{"compound": "ordered CdTe0.25Se0.5S0.25", "space_group": "I-42m", "method": "r²SCAN+rVV10 and r²SCAN", "strongest Raman line [cm-1]": 127, "strongest Raman line percent of area": 41, "strongest Raman line efficiency [×10⁻⁹ per cm per sr]": 320, "total Raman efficiency [×10⁻⁹ per cm per sr]": 790, "mean electronic permittivity": 6.57}
{"compound": "potassium tetrabromozincate", "space_group": "P2_1", "method": "r²SCAN+rVV10 and r²SCAN", "strongest Raman line [cm-1]": 179, "strongest Raman line percent of area": 36, "strongest Raman line efficiency [×10⁻⁹ per cm per sr]": 99, "total Raman efficiency [×10⁻⁹ per cm per sr]": 270, "mean electronic permittivity": 2.80}
{"compound": "strontium magnesium fluoride", "space_group": "Cmc2_1", "method": "r²SCAN", "strongest Raman line [cm-1]": 283, "strongest Raman line percent of area": 21, "strongest Raman line efficiency [×10⁻⁹ per cm per sr]": 3.0, "total Raman efficiency [×10⁻⁹ per cm per sr]": 14, "mean electronic permittivity": 2.10}
{"compound": "lithium zinc antimonide", "space_group": "F-43m", "method": "r²SCAN", "strongest Raman line [cm-1]": 291, "strongest Raman line percent of area": 88, "strongest Raman line efficiency [×10⁻⁹ per cm per sr]": 4900, "total Raman efficiency [×10⁻⁹ per cm per sr]": 5600, "mean electronic permittivity": 12.46}
{"compound": "gallium(III) oxide", "space_group": "Pbcn", "method": "r²SCAN", "strongest Raman line [cm-1]": 619, "strongest Raman line percent of area": 15, "strongest Raman line efficiency [×10⁻⁹ per cm per sr]": 8.4, "total Raman efficiency [×10⁻⁹ per cm per sr]": 56, "mean electronic permittivity": 4.21, "observed": "Ga2O3 (C2/m): electronic permittivity = 3.61"}
{"compound": "rubidium disulfide", "space_group": "P-62m", "method": "r²SCAN+rVV10 and r²SCAN", "strongest Raman line [cm-1]": 461, "strongest Raman line percent of area": 24, "strongest Raman line efficiency [×10⁻⁹ per cm per sr]": 53, "total Raman efficiency [×10⁻⁹ per cm per sr]": 220, "mean electronic permittivity": 2.98}
{"compound": "gallosilicate bromide sodalite (Na4Ga3Si3O12Br)", "method": "r²SCAN", "strongest Raman line [cm-1]": 470, "strongest Raman line percent of area": 62, "strongest Raman line efficiency [×10⁻⁹ per cm per sr]": 42, "total Raman efficiency [×10⁻⁹ per cm per sr]": 68, "mean electronic permittivity": 2.38}
{"compound": "AgGaAl4S8", "space_group": "P-42m", "method": "r²SCAN", "strongest Raman line [cm-1]": 286, "strongest Raman line percent of area": 31, "strongest Raman line efficiency [×10⁻⁹ per cm per sr]": 550, "total Raman efficiency [×10⁻⁹ per cm per sr]": 1800, "mean electronic permittivity": 4.87}
{"compound": "Ca2TiO4", "space_group": "Pnma", "method": "r²SCAN", "strongest Raman line [cm-1]": 750, "strongest Raman line percent of area": 37, "strongest Raman line efficiency [×10⁻⁹ per cm per sr]": 110, "total Raman efficiency [×10⁻⁹ per cm per sr]": 290, "mean electronic permittivity": 3.26}
{"compound": "C8H20BNaO4", "space_group": "P21212", "method": "r²SCAN+rVV10 and r²SCAN", "strongest Raman line [cm-1]": 2951, "strongest Raman line percent of area": 19, "strongest Raman line efficiency [×10⁻⁹ per cm per sr]": 70, "total Raman efficiency [×10⁻⁹ per cm per sr]": 360, "mean electronic permittivity": 2.12}
{"compound": "Sc2O2(SeO3)", "space_group": "P21/c", "method": "r²SCAN", "strongest Raman line [cm-1]": 869, "strongest Raman line percent of area": 22, "strongest Raman line efficiency [×10⁻⁹ per cm per sr]": 180, "total Raman efficiency [×10⁻⁹ per cm per sr]": 830, "mean electronic permittivity": 3.75}
{"compound": "GaGeO3", "space_group": "P-31m", "method": "r²SCAN", "strongest Raman line [cm-1]": 458, "strongest Raman line percent of area": 29, "strongest Raman line efficiency [×10⁻⁹ per cm per sr]": 100, "total Raman efficiency [×10⁻⁹ per cm per sr]": 350, "mean electronic permittivity": 3.71}
{"compound": "pyrochlore yttrium dititanate", "space_group": "Fd-3m", "method": "r²SCAN", "strongest Raman line [cm-1]": 307, "strongest Raman line percent of area": 64, "strongest Raman line efficiency [×10⁻⁹ per cm per sr]": 640, "total Raman efficiency [×10⁻⁹ per cm per sr]": 990, "mean electronic permittivity": 5.38}
{"compound": "Re2O5(SO4)2", "space_group": "Pba2", "method": "r²SCAN+rVV10 and r²SCAN", "strongest Raman line [cm-1]": 1061, "strongest Raman line percent of area": 13, "strongest Raman line efficiency [×10⁻⁹ per cm per sr]": 200, "total Raman efficiency [×10⁻⁹ per cm per sr]": 1500, "mean electronic permittivity": 3.21}
{"compound": "Ge(SeO3)2", "space_group": "P21/c", "method": "r²SCAN", "strongest Raman line [cm-1]": 552, "strongest Raman line percent of area": 40, "strongest Raman line efficiency [×10⁻⁹ per cm per sr]": 320, "total Raman efficiency [×10⁻⁹ per cm per sr]": 820, "mean electronic permittivity": 3.33}
{"compound": "Ruddlesden-Popper barium orthostannate", "method": "r²SCAN", "strongest Raman line [cm-1]": 524, "strongest Raman line percent of area": 72, "strongest Raman line efficiency [×10⁻⁹ per cm per sr]": 160, "total Raman efficiency [×10⁻⁹ per cm per sr]": 220, "mean electronic permittivity": 3.99}
{"compound": "sodium aluminum molybdate", "space_group": "C2/c", "method": "r²SCAN", "strongest Raman line [cm-1]": 987, "strongest Raman line percent of area": 32, "strongest Raman line efficiency [×10⁻⁹ per cm per sr]": 230, "total Raman efficiency [×10⁻⁹ per cm per sr]": 730, "mean electronic permittivity": 3.14}
{"compound": "Ca2MgAs2", "space_group": "Cmc21", "method": "r²SCAN+rVV10 and r²SCAN", "strongest Raman line [cm-1]": 158, "strongest Raman line percent of area": 16, "strongest Raman line efficiency [×10⁻⁹ per cm per sr]": 290, "total Raman efficiency [×10⁻⁹ per cm per sr]": 1800, "mean electronic permittivity": 7.78}
{"compound": "Bi2CrO6", "space_group": "Aea2", "method": "r²SCAN", "strongest Raman line [cm-1]": 888, "strongest Raman line percent of area": 22, "strongest Raman line efficiency [×10⁻⁹ per cm per sr]": 2200, "total Raman efficiency [×10⁻⁹ per cm per sr]": 9900, "mean electronic permittivity": 6.39}
{"compound": "WC-type zirconium monotelluride", "method": "r²SCAN", "strongest Raman line [cm-1]": 203}
{"compound": "Ag2SiS3", "space_group": "Cmc2_1", "method": "r²SCAN", "strongest Raman line [cm-1]": 326, "strongest Raman line percent of area": 22, "strongest Raman line efficiency [×10⁻⁹ per cm per sr]": 880, "total Raman efficiency [×10⁻⁹ per cm per sr]": 3900, "mean electronic permittivity": 6.17}
{"compound": "BaAg2SiSe3S", "space_group": "P1", "method": "r²SCAN+rVV10 and r²SCAN", "strongest Raman line [cm-1]": 269, "strongest Raman line percent of area": 30, "strongest Raman line efficiency [×10⁻⁹ per cm per sr]": 1000, "total Raman efficiency [×10⁻⁹ per cm per sr]": 3400, "mean electronic permittivity": 6.39}
{"compound": "IrSiS", "space_group": "P2_1", "method": "r²SCAN", "strongest Raman line [cm-1]": 416, "strongest Raman line percent of area": 23, "strongest Raman line efficiency [×10⁻⁹ per cm per sr]": 3500, "total Raman efficiency [×10⁻⁹ per cm per sr]": 15000, "mean electronic permittivity": 14.08}
{"compound": "RbMgBO3", "space_group": "P2_13", "method": "r²SCAN", "strongest Raman line [cm-1]": 932, "strongest Raman line percent of area": 42, "strongest Raman line efficiency [×10⁻⁹ per cm per sr]": 23, "total Raman efficiency [×10⁻⁹ per cm per sr]": 54, "mean electronic permittivity": 2.47}
{"compound": "ordered Sn0.25Ge0.75O2", "space_group": "Immm", "method": "r²SCAN", "strongest Raman line [cm-1]": 682, "strongest Raman line percent of area": 55, "strongest Raman line efficiency [×10⁻⁹ per cm per sr]": 50, "total Raman efficiency [×10⁻⁹ per cm per sr]": 91, "mean electronic permittivity": 4.09}
{"compound": "CaBi2SnO6", "space_group": "R3", "method": "r²SCAN", "strongest Raman line [cm-1]": 73, "strongest Raman line percent of area": 33, "strongest Raman line efficiency [×10⁻⁹ per cm per sr]": 990, "total Raman efficiency [×10⁻⁹ per cm per sr]": 3000, "mean electronic permittivity": 5.04}
{"compound": "Ca2MgSb2", "space_group": "Cmc2_1", "method": "r²SCAN+rVV10 and r²SCAN", "strongest Raman line [cm-1]": 80, "strongest Raman line percent of area": 30, "strongest Raman line efficiency [×10⁻⁹ per cm per sr]": 1900, "total Raman efficiency [×10⁻⁹ per cm per sr]": 6400, "mean electronic permittivity": 9.24}
{"compound": "Ca2AgSbS4", "space_group": "Fmm2", "method": "r²SCAN", "strongest Raman line [cm-1]": 287, "strongest Raman line percent of area": 42, "strongest Raman line efficiency [×10⁻⁹ per cm per sr]": 22000, "total Raman efficiency [×10⁻⁹ per cm per sr]": 54000, "mean electronic permittivity": 8.03}
{"compound": "cubic sodium tetraselenophosphate", "method": "r²SCAN", "strongest Raman line [cm-1]": 225, "strongest Raman line percent of area": 53, "strongest Raman line efficiency [×10⁻⁹ per cm per sr]": 1600, "total Raman efficiency [×10⁻⁹ per cm per sr]": 3000, "mean electronic permittivity": 4.71}
{"compound": "magnesium pyrovanadate", "space_group": "P-1", "method": "r²SCAN", "strongest Raman line [cm-1]": 901, "strongest Raman line percent of area": 19, "strongest Raman line efficiency [×10⁻⁹ per cm per sr]": 330, "total Raman efficiency [×10⁻⁹ per cm per sr]": 1700, "mean electronic permittivity": 3.76}
{"compound": "Mg2ZnWN4", "space_group": "I-42m", "method": "r²SCAN", "strongest Raman line [cm-1]": 903, "strongest Raman line percent of area": 67, "strongest Raman line efficiency [×10⁻⁹ per cm per sr]": 480, "total Raman efficiency [×10⁻⁹ per cm per sr]": 720, "mean electronic permittivity": 5.21}
{"compound": "BaMgO2", "space_group": "P4/nmm", "method": "r²SCAN", "strongest Raman line [cm-1]": 159, "strongest Raman line percent of area": 38, "strongest Raman line efficiency [×10⁻⁹ per cm per sr]": 54, "total Raman efficiency [×10⁻⁹ per cm per sr]": 140, "mean electronic permittivity": 3.69}